DFT results

| compound | case | functional | remark | gain ΔN<sub>s</sub> in sphere-integrated s-state occupation, referenced to the same atom in the defect-free system |
|---|---|---|---|---|
| InGaZnO<sub>4</sub> (amorphous, quench rate = 270 K/ps) | In atom (with a share of the trapped electrons; neighbours O at 2.07, 2.09 and 2.26 Å; nearest metal Ga at 2.63 Å; 3.97 Å from the defect) at interstitial H (charge -1; as a hydroxyl; nearest metals Ga at 2.2 Å, Ga at 2.3 Å, Ga at 2.6 Å, Zn at 2.7 Å and Ga at 2.8 Å) | DFT (r2SCAN) | a learned potential made the glass; metals trap two of the electrons, and in HSE06 such forms are almost never as stable as charge +1; includes a lasting rearrangement of the glass | 0.17 |